Crystal & System & Theory & Result \\
\hline
pre-reactive complex for the protonolysis reaction WOCl$_{4}$ + PH$_{3}$ → WO(PH$_{2}$)Cl$_{3}$ + HCl in the gas phase & singlet spin state & ωB97X-D3(BJ) & W-Cl distance (bond that the reaction breaks) 2.30 Å; W-Cl Mayer bond order (bond that the reaction breaks) 1.06; H-P distance (bond that the reaction breaks) 1.41 Å; H-P Mayer bond order (bond that the reaction breaks) 0.96; W-P distance (bond that the reaction forms) 2.78 Å; W-P Mayer bond order (bond that the reaction forms) 0.45 \\
pre-reactive complex of the abstraction WOCl$_{4}$ + GeH$_{3}$ → WOCl$_{3}$ + GeH$_{3}$Cl in the gas phase & spin multiplicity 2 & ωB97X-D3(BJ) & W-Cl distance (bond that the reaction breaks) 2.30 Å; W-Cl Mayer bond order (bond that the reaction breaks) 1.08; Ge-Cl distance (bond that the reaction forms) 3.32 Å; Ge-Cl Mayer bond order (bond that the reaction forms) 0.00 \\
reactant complex (RC) for WCl$_{5}$ + CH$_{3}$C(O)OH → W(CH$_{3}$C(O)O)Cl$_{4}$ + HCl (protolysis, gas phase) & spin multiplicity 2 & ωB97X-D3(BJ) & W-Cl distance (bond that the reaction breaks) 2.39 Å; W-Cl Mayer bond order (bond that the reaction breaks) 0.84; H-O distance (bond that the reaction breaks) 1.00 Å; H-O Mayer bond order (bond that the reaction breaks) 0.86; W-O distance (bond that the reaction forms) 2.18 Å; W-O Mayer bond order (bond that the reaction forms) 0.41 \\